DFT results

iridarsenite (iridium diarsenide), (100) surface by r²SCAN -> r2SCAN E_ads(H2, molecular) -0.14 eV